Calculated properties

Q: What does HISS give for Y-site Cu in bixbyite yttria (yttrium site having 6 oxygen neighbours, mean distance 2.28 Å, excess of spin-up over spin-down worth 1 μB at charge +1 and 2 μB at charge 0, charge +1 relaxed to a metastable form) (remark: may be a broken-symmetry spin state)?
A: The offset ΔQ of the potential energy curve minima for charge states +1 and 0 is 3.78 amu^½ Å and the maximum displacement of any atom between the q = +1 and q = 0 geometries is 0.38 Å.

Q: What does HSE give for interstitial O atom in the vicinity of the a-HfO2/a-InGaZnO4 interface (in a-InGaZnO4, 1.6 Å from interface 1, bonded to 1 In, 1 O and 1 Zn for q = 0, to 1 Hf, 1 In and 1 Zn for q = -2) (remark: one site in one model; the glass itself may hold the carrier; includes a wider rearrangement of the stack; not converged with the cell's size; this method missed its lab check; includes rebonding)?
A: The total mass-weighted displacement, 0/-2 is 25.0 amu^½ Å.

Task: estimate the HSE result for a Si vacancy defect complexed with Si-site B in zinc-blende SiGe (ordered alloy, total magnetic moment 0 μB for q = +1 and 1 μB for q = 0) (remark: the same atoms are lower as another defect).
Answer: offset ΔQ of the potential energy curve minima for charge states +1 and 0 3.73 amu^½ Å and maximum displacement of any atom between the q = +1 and q = 0 geometries 0.25 Å

Q: What does r²SCAN give for Bi on Ga's site in zinc-blende GaAs (F-43m) (net spin 1 μB at charge +1 and 0 μB at charge 0)?
A: The offset ΔQ of the potential energy curve minima for charge states +1 and 0 is 1.37 amu^½ Å and the maximum displacement of any atom between the q = +1 and q = 0 geometries is 0.05 Å.

Task: estimate the HISS result for a Zn substitutional complexed with an Al substitutional in silicon (Si) (net spin moment: 1 μB for charge 0, 0 μB for charge -1).
Answer: offset ΔQ of the potential energy curve minima for charge states 0 and -1 1.30 amu^½ Å and maximum displacement of any atom between the q = 0 and q = -1 geometries 0.08 Å

Task: estimate the HISS result for the O self-interstitial complexed with the O self-interstitial in IGZO (InGaZnO4) (P2/m, no. 10) (ordered cation arrangement, net magnetization 1 μB (q = +1), 0 μB (q = 0)) (remark: one charge is never the lowest (negative U); the pair isn't bound at some charges).
Answer: offset ΔQ of the potential energy curve minima for charge states +1 and 0 5.10 amu^½ Å and maximum displacement of any atom between the q = +1 and q = 0 geometries 0.69 Å

Q: What does HSE give for interstitial F atom in the vicinity of the a-HfO2/a-InGaZn4O7 interface (amorphous InGaZn4O7 layer, 0.4 Å away from interface 2, bonded to 2 hafnium atom(s) when the charge is +1 and 1 when it is -1) (remark: one site in one model; the glass itself may hold the carrier; includes a wider rearrangement of the stack; involves a charge at which the stack's own anions bond to each other; the defect moves or rebonds away from this site; its depth differs with its charge; this method missed its lab check; includes rebonding)?
A: The total mass-weighted displacement, +1/-1 is 26.0 amu^½ Å.

Task: estimate the HSE result for Si-site C complexed with Si-site B in β-silicon nitride (P6_3/m, no. 176) (net spin moment: 0 μB for charge -1, 1 μB for charge -2) (remark: the pair isn't bound at some charges).
Answer: offset ΔQ of the potential energy curve minima for charge states -1 and -2 3.32 amu^½ Å and maximum displacement of any atom between the q = -1 and q = -2 geometries 0.47 Å